Compound; Space group; Case; Theory; Remark; Effective mass of electrons [m_0]
Tl2ZnSiTe4; I-42m; -; r2SCAN+SOC; -; 0.50
CdI2; R-3m; sheet, 1 layer; LDA; -; 0.45
orthorhombic Ba1 Ga2 Se4; Cccm, no. 66; -; AM05; -; 0.36
CsRb3Cd2Pb2; Pm; -; EV93; -; 0.22
K2Au4AsPSe8; P222; -; PBEsol+D3; doubtful; 0.58
orthorhombic Ag2 S4 Si1 Zn1; Fmm2, no. 42; -; PBEsol; -; 0.19
monoclinic O6 Sb2 Sr1; C2/m, no. 12; -; MS2; -; 0.40
Na2BaSrB2O6; Cm; -; PBEsol; -; 0.52
PdSe6I2; P-1; sheet, 3 layers; r2SCAN+D3(BJ); -; 2.39
monoclinic Bi1 Sb1 Se1 Te2; Cm, no. 8; two-dimensional (2D) nanosheet, 1 layer; HISS; -; 0.11
monoclinic O5 Ti1 W1; Cm, no. 8; -; PBEsol; -; 0.71
Pb2SnMgTeS3; P-1; -; r2SCAN; doubtful; 0.27
triclinic Os4 S1 Sb4 Te3; P1, no. 1; -; PBEsol; -; 0.59
orthorhombic Al1 Au1 S2; Ibam, no. 72; -; rev-vdW-DF2; -; 0.37
trigonal La1 Mn1 O6 Sb1; P312, no. 149; -; PBEsol; -; 1.12
CsAlH2; Cmcm; -; LDA; doubtful; 0.28
Mg3Hg2Se5; I-4m2; -; r2SCAN+rVV10; -; 0.14
tetragonal Cl1 Fe1 O4 W1; P4/nmm, no. 129; two-dimensional (2D) nanosheet, 1 layer; r2SCAN+rVV10; not the ground state; 1.34
cubic As3 B4 P1; P4̄3m, no. 215; -; r2SCAN; -; 0.30
BeTlSbCl6; P3; sheet, 2 layers; rev-vdW-DF2; -; 2.53
LaSeO3F; P21/m; -; r2SCAN+D3(BJ)-ATM; -; 2.36
rhombohedral Al1 Ga3 Mg2 O8; R3̄m, no. 166; -; r2SCAN; -; 0.32
BaSrCa4P2Sb2; I4mm; -; SCAN+rVV10; -; 0.50
WSSe; Pnnm; sheet, 2 layers; r2SCAN+D3(BJ); doubtful; 0.75
monoclinic Ge3 O8 Zr1; P2, no. 3; -; HISS; -; 0.42
monoclinic F8 Ge2 Zr1; C2/m, no. 12; -; r2SCAN+rVV10; doubtful; 1.47
tetragonal Mg4 Se5 Zn1; I4̄m2, no. 119; -; PBEsol; -; 0.17
tetragonal Se3 Sr1; P4̄2₁m, no. 113; -; PBEsol; -; 0.45
tetragonal Cl1 F5 K1 Re1; I4mm, no. 107; -; r2SCAN; doubtful; 8.27
cubic Ga2 O4 Sr1; Fd3̄m, no. 227; -; r2SCAN; -; 0.30
monoclinic Br1 Co1 Se1; C2/m, no. 12; two-dimensional (2D) nanosheet, 1 layer; rVV10; -; 0.53
monoclinic Ba1 F1 Sb1 Se2; P2₁/c, no. 14; two-dimensional (2D) nanosheet, 2 layers; EV93; -; 0.30